Calculated properties

Q: What does DFT-LDA give for the (101) face of tetragonal PtAu₄Cu₅ [P4/mmm, No. 123] (11.0 Å film)?
A: The calculated band gap is 0.00 eV.

Q: What does r2SCAN meta-GGA give for orthorhombic V₂Rh₃Pt [Cmmm, No. 65]?
A: The atomic volume is 13.7 Å³/atom.

Experiment gives TiO2 (TiO2 (B), C2/m) a band gap of 3.0 eV (n-type).
Q: What does HSE06 hybrid DFT give for As replacing O (site 2 of 4) in titanium(IV) oxide(B) [C2/m, No. 12] (1 in 24)?
A: The calculated widest DOS gap near the Fermi level EF is 2.199 eV, the calculated occupied-unoccupied gap is 1.478 eV, the total spin magnetic moment of the cell is 1 Bohr magnetons and the largest on-site spin moment is 0.670 Bohr magnetons.

Q: What does v2-sregTM give for Al substituting for B in SrIr2B2 [Fddd] (1 in 12)?
A: The near-Fermi-level density of states (DOS, window half-width ≈ 0.4 eV) is 0.199 states/eV per atom.

Q: What does HSE06 hybrid DFT give for the (11-20) surface of Hf4SbAsP2 [P-6m2] (3.7 Å film)?
A: The near-Fermi-level density of states (DOS, window half-width ≈ 0.2 eV) is 0.356 states/eV per atom.

Task: estimate the PBE0 result for C replacing N in rhombohedral H₄MnAs₃NS₆ [R3, No. 146] (1 in 4).
Answer: total spin magnetic moment of the cell 19 Bohr magnetons and largest on-site spin moment 4.500 Bohr magnetons

Task: estimate the r²SCAN+rVV10 result for Co2Se2BrCl [P-1].
Answer: mass per unit volume 5.470 g/cm^3, mean NN distance 2.349 Å, unit-cell edge length a 6.645 Å, lattice parameter b 6.768 Å, unit cell dimension c 6.846 Å and average distance from Br to its 3 nearest neighbors 2.477 Å

Q: What does r2SCAN meta-GGA give for a (111) thin film of Mn₃Sb (about 9 Å thick, with Fe for the outermost Mn)?
A: The work function is 4.42 eV.

Task: estimate the HSE06 hybrid DFT result for a neutral vacancy on the Sc sublattice (6-fold site) in rhombohedral Sc₂ZnO₄ [R3m, No. 160] (28-atom cell, from the pure elements) (remark: doubtful: it includes the strain energy of another functional's geometry).
Answer: ΔEf 13.72 eV

Task: estimate the r2SCAN meta-GGA result for a neutral Ga vacancy in Ba3Ga2 [P4/mbm] (40-atom cell).
Answer: near-Fermi-level density of states (DOS, window half-width ≈ 0.4 eV) 1.109 states/eV per atom

Q: What does r2SCAN meta-GGA give for a neutral vacancy on the Al sublattice (site 2 of 3) in tetragonal IrRh₄Al₅ [P4/mmm, No. 123] (40-atom cell)?
A: The near-Fermi-level density of states (DOS, window half-width ≈ 0.4 eV) is 0.193 states/eV per atom.

Q: What does WC give for the (112̄0) face of hexagonal caesium bromide (CsBr) [P6₃/mmc, No. 194] (12.4 Å film)?
A: The electron affinity χ is 1.30 eV.

Task: estimate the rVV10 result for rhombohedral Na₂TcI₆ [R3̄, No. 148].
Answer: enthalpy of formation -0.88 eV/atom

Task: estimate the HSE06+D3(BJ) result for Lu substituting for Hf (site 3 of 4) in Hf4SSe3Te4 [Pm] (1 in 8) (remark: doubtful: it includes the strain energy of another functional's geometry).
Answer: substitution energy -0.44 eV

Task: estimate the GGA-PBEsol result for Ni10PbSiAs2 [I4/mmm].
Answer: atomic volume 12.3 Å³/atom

Q: What does HSE06 hybrid DFT give for a two-dimensional crystal of monoclinic NbW₂S₄Te₂ [Cm, No. 8] (1 layer)?
A: The calculated band gap is 0.00 eV.

Q: What does r²SCAN+rVV10 give for a neutral Se vacancy (site 5 of 7) in Hf2Zr2SSe7 [P3m1] (48-atom cell) (remark: doubtful: the moment doesn't fit the electron count, so bands are partly filled on this k-mesh)?
A: The total spin magnetic moment of the cell is 1.132 Bohr magnetons and the largest on-site spin moment is 0.133 Bohr magnetons.

Q: What does HSE06 hybrid DFT give for cubic Au₃In₄ [I4̄3d, No. 220] (remark: doubtful)?
A: The near-Fermi-level density of states (DOS, window half-width ≈ 0.4 eV) is 0.246 states/eV per atom.

Task: estimate the AM05 result for a neutral Te vacancy (next to 5 Ag and 1 Sb) in Ag3SbTe4 [C2/m] (24-atom cell, from the pure elements) (remark: doubtful: it includes the strain energy of another functional's geometry).
Answer: ΔEf 0.98 eV

Q: What does GGA-PBEsol give for the (101̄1) face of hexagonal diamond elemental silicon (4.4 Å film, hydrogen-capped)?
A: The surface formation energy with respect to the bulk and H₂ molecules is 0.310 J/m².

Q: What does r2SCAN meta-GGA give for La3CuN3 [P4/mmm]?
A: The unit-cell edge length a is 3.772 Å and the unit cell dimension c is 8.723 Å.

Q: What does r2SCAN meta-GGA give for Cd replacing Pd (8-fold site) in trigonal Mg₃Pd₄Al₂ [P3̄m1, No. 164] (1 in 16)?
A: The near-Fermi-level density of states (DOS, window half-width ≈ 0.4 eV) is 0.328 states/eV per atom.

Q: What does SOGGA give for a neutral vacancy on the Sc sublattice in rhombohedral ScAu₄Zn₂Al [R3̄m, No. 166] (32-atom cell, from the pure elements) (remark: doubtful: it includes the strain energy of another functional's geometry)?
A: The ΔEf is 3.03 eV.

Task: estimate the r2SCAN meta-GGA result for a neutral O interstitial in CsAgO [I4/mmm] (36-atom cell).
Answer: greatest distance moved by any host atom 0.140 Å

Task: estimate the PBEsol+DMFT result for the (100) face of orthorhombic NbNiAs [Pnma, No. 62] (6.2 Å film).
Answer: maximum long-time d-shell magnetic moment in the paramagnetic phase 0.223 Bohr magnetons, max. d-shell μ_inst 1.785 Bohr magnetons and ratio of the quasiparticle effective mass to the band mass 1.224

Q: What does r²SCAN+SOC give for the (110) face of orthorhombic LaPt₂Ge [Pnma, No. 62] (7.7 Å film) (remark: doubtful: it includes the strain energy of another functional's geometry)?
A: The γ_surf is 1.10 J/m².

Q: What does r2SCAN meta-GGA give for trigonal RbCdInCl₆ [P312, No. 149]?
A: The atomic volume is 31.7 Å³/atom.

Task: estimate the r²SCAN+SOC result for Hf replacing Zr in tetragonal ZrNi₄P₂ [P4₂/mnm, No. 136] (1 in 4).
Answer: substitution energy 0.35 eV

Task: estimate the HISS result for Fe substituting for Mn (next to 6 Te and 1 Ti) in Mn2TiCrTe6 [R3] (1 in 8).
Answer: near-Fermi-level density of states (DOS, window half-width ≈ 0.4 eV) 0.376 states/eV per atom, degree of spin polarisation around EF 16.60 %, total spin magnetic moment of the cell 9.539 Bohr magnetons and largest on-site spin moment 4.615 Bohr magnetons

Task: estimate the r²SCAN+D3(BJ) result for a two-dimensional crystal of trigonal Li₂PtBr₆ [P3̄1m, No. 162] (1 layer).
Answer: IP 7.45 eV

Task: estimate the r2SCAN meta-GGA result for orthorhombic Ag₂SiTeSe₂ [Imm2, No. 44].
Answer: mass per unit volume 5.478 g/cm^3, mean NN distance 2.440 Å, average distance from Te to its 4 nearest neighbors 2.712 Å and average distance from Se to its 4 nearest neighbors 2.545 Å

Q: What does HSE06 hybrid DFT give for Ga replacing Zn in trigonal LaAuZnAs₂ [P3m1, No. 156] (1 in 9)?
A: The substitution energy is 0.83 eV.